With r²SCAN, we obtain for ThIrAl (P-62m) an E<sub>f</sub> of -1.02 eV atom⁻¹.
Calculations on Rb1 S6 Sb1 (P2<sub>1</sub>/c) with r2SCAN+rVV10 yield an E<sub>f</sub> of -0.43 eV atom⁻¹.